Calculated properties

- LaY5As3P3 (Cm): WC (remark: doubtful: it includes the strain energy of another functional's geometry) mixing energy relative to LaY₅As₆ and LaY₅P₆ in the C2/m structure 4.679 meV/atom